Computed values

compound & case & method & remark & V$_{rel}$ (q = +1, E$_F$ = VBM) [Å³] & relaxation volume for q = +1, E$_F$ at the CBM [Å³] & dE_f/dε_∥ ((001) biaxial strain, tension positive, charge state +1, E$_F$ = E$_{VBM}$) [meV/%] & strain derivative of the defect formation energy for uniaxial stress along [110] (tensile strain positive), charge state +1, E$_F$ at the VBM, minimum over defect orientations [meV/%] & max. dE_f/dε over orientations (uniaxial stress ∥ [110], tensile ε > 0, q = +1, E$_F$ = E$_{VBM}$) [meV/%] \\
\hline
Si (silicon) & Au$_{Si}$–Cr$_{i}$ complex, most stable geometry for each charge state & r²SCAN & the spin is unsure & 9.4 & 6.6 & -72 & -46 & -21 \\